First-principles data

crystal & symmetry & system & theory & remark & result \\
\hline
β-Ga2O3 & C2/m & C on O's site next to Ti on Ga's site, charge 0, spin 1/2, on the Ga site with 6 O at a mean 2.00 Å and the O site with 3 Ga at a mean 1.87 Å, about Cs symmetry, nucleus: O with 2 Ga at 1.85 to 2.00 Å and 1 Ti at 1.92 Å, 2.89 Å from the atom with the most spin, mean of 2 alike & r2SCAN on HSE06 geometries & this charge is never the stable one & atomic spin population (Voronoi partitioning) 0.020 electrons \\
baddeleyite-type HfO$_{2}$ & - & strontium-on-hafnium substitution next to a carbon-on-oxygen substitution, charge -1, spin 1/2, on the O site with 3 Hf at a mean 2.08 Å, about C1 symmetry, nucleus: Hf with 7 O at 2.04 to 2.23 Å, 3.11 Å from the atom with the most spin & HSE06 & - & atomic spin population (Voronoi partitioning) 0.009 electrons; atomic s spin population ρ$_{s}$ (PAW sphere) 0.001 electrons; integrated p spin density inside the atomic PAW sphere 0.001 electrons; d contribution to the site's PAW-sphere spin magnetisation 0.008 electrons \\